Computed values

According to GGA-PBEsol, beryllium zinc sulfide (BeZn₄S₅) in No. 119 has an elastic constant C13 of 66.25 GPa, an elastic constant C33 of 117.2 GPa, an elastic constant C44 of 52.09 GPa, a Poisson's ratio (Hill average) of 0.297, a longitudinal speed of sound in a polycrystal of 5.825 km/s and a transverse speed of sound in a polycrystal of 3.131 km/s.
According to r²SCAN, the Fe-Ni-Au compound Fe₂Ni₃Au in No. 123 (remark: doubtful: it relaxed to a cell whose proportions differ from the given one's by over 8%) has an elastic constant C13 of 181.5 GPa, an elastic constant C33 of 190.9 GPa, an elastic constant C44 of 90.95 GPa, a largest spin moment on one atom of 3.148 μB, a Poisson's ratio (Hill average) of 0.402 and a longitudinal speed of sound in a polycrystal of 4.640 km/s.
At the GGA-PBEsol level, MgBeZn2O4 in I-42m shows an elastic constant C13 of 133.5 GPa, an elastic constant C33 of 180.6 GPa, an elastic constant C44 of 91.50 GPa, a Poisson's ratio (Hill average) of 0.332, a longitudinal speed of sound in a polycrystal of 7.082 km/s and a transverse speed of sound in a polycrystal of 3.553 km/s.
At the PBEsol+D3(BJ) level, FTeY in No. 186 shows an elastic constant C13 of 37.05 GPa, an elastic constant C33 of 154.7 GPa, an elastic constant C44 of 10.81 GPa, a Poisson's ratio (Hill average) of 0.351, a longitudinal speed of sound in a polycrystal of 4.096 km/s and a transverse speed of sound in a polycrystal of 1.964 km/s.